Computed values

DFT (r2SCAN) gives CoNi5Cu4 in P4/mmm (-0.8% uniaxial strain along [100]) (remark: doubtful: the average over energy may be far from the value at the Fermi level itself, and can even change the other way) a density of states N(E) averaged over approximately EF ± 0.2 eV of 0.884 states/eV per atom.
DFT (r2SCAN) gives BaCeCo2O6 in P4/mmm, no. 123 (at 6 GPa) a maximum local spin moment of 0.000 μ_B.
HSE06+D3 predicts that Ga4S4TeSe in Cm, no. 8 (fixed Al4S4TeSe cell) has a computed smallest valence-to-conduction band gap at the same k-point of 1.178 eV.
DFT (PBEsol) gives Ti4GaSn in P-6m2, no. 187 (+0.5% (0001) biaxial strain) a density of states N(E) averaged over approximately EF ± 0.2 eV of 1.030 states/eV per atom, a strain energy per atom of 0.355 meV/atom and a mean in-plane stress (negative in compression) of 1.503 GPa.